First-principles data

amorphous SiO$_{2}$ bearing 4.1 silicon-bound CH$_{3}$ groups per square nanometer, O atom (in C2H4O; bonded to C, and to Si of the surface) of reacted MeCHO (turned into C3H7O (with CH3 from the slab, on Si)), adsorbed at a surface density of 0.69 × 10¹⁴ per cm² by r2SCAN ΔSCF on r2SCAN+rVV10 geometries (remark: its lab check passed, but had no case like this; one small patch, and a learned potential made the glass; other products may be lower) => core-level O 1s binding energy (from the vacuum level of the adsorbate-free surface, calibrated to one measured line) 536.80 eV, core-level O 1s binding-energy shift (relative to the substrate's own line) -0.53 eV, initial-state part of the O 1s shift (relative to the substrate's own line) -0.47 eV, final-state (screening) part of the O 1s shift (relative to the substrate's own line) -0.06 eV
amorphous Al2O3 with 7.2 OH per nm², O atom (bonded to O and Al of the surface; accepting an H bond from O) of adsorbed atomic O, coverage 0.90 per nm² by PBEsol ΔSCF on r2SCAN+rVV10 geometries (remark: one small patch, and a learned potential made the glass; the surface is metastable, as it has a lower form; at best metastable, as a reacted form is lower; a bond of the surface opens; less sure, as electrons probably drifted into a level that the hole pulls down) => core-level O 1s binding energy (from the vacuum level of the adsorbate-free surface, calibrated to one measured line) 537.45 eV, core-level O 1s binding-energy shift (relative to the substrate's own line) 1.41 eV
amorphous InGaZnO$_{4}$ bearing 6.9 OH groups per square nanometer, surface O atom (bonded to Ga and In, and to Ga of the adsorbate; 0.4 Å below the adsorbate-free surface's top heavy atom) beside the adsorbed product of the step O-GaEt2* + H2O → O-GaEt(OH)* + C2H6 (earlier: GaEt3 binds at O-H and loses Et as C2H6), adsorbed at a surface density of 0.86 × 10¹⁴ per cm² by PBEsol ΔSCF on r2SCAN+rVV10 geometries (remark: its lab check passed, but had no case like this; one small patch, and a learned potential made the glass; the surface is metastable, as it has a lower form; the product may have lower forms) => core-level O 1s binding energy (from the vacuum level of the adsorbate-free surface, calibrated to one measured line) 535.09 eV, core-level O 1s binding-energy shift (relative to the substrate's own line) 0.44 eV
amorphous HfO2 with 6.7 OH per nm², O atom (bonded to H and C, and to Hf of the surface) of intact adsorbed CF3COOH, coverage 0.84 per nm² by PBEsol ΔSCF on r2SCAN+rVV10 geometries (remark: its lab check passed, but had no case like this; one small patch, and a learned potential made the glass; at best metastable, as a reacted form is lower; a bond of the surface opens) => core-level O 1s binding energy (from the vacuum level of the adsorbate-free surface, calibrated to one measured line) 537.58 eV, core-level O 1s binding-energy shift (relative to the substrate's own line) 3.07 eV
surface-hydroxylated m-ZrO$_{2}$($\bar{1}$11) (4.5 OH_br/nm²), surface O atom (bonded to H, O and Zr; donating an H bond to F; 0.2 Å above the adsorbate-free surface's top heavy atom) beside reacted F2 (split into 2 × F (on Zr)), adsorbed at a surface density of 0.75 × 10¹⁴ per cm² by HSE06 ΔSCF on r2SCAN+rVV10 geometries (remark: its lab check passed, but had no case like this; other products may be lower; less sure, as electrons probably drifted into a level that the hole pulls down) => core-level O 1s binding energy (from the vacuum level of the adsorbate-free surface, calibrated to one measured line) 538.72 eV, core-level O 1s binding-energy shift (relative to the substrate's own line) 4.09 eV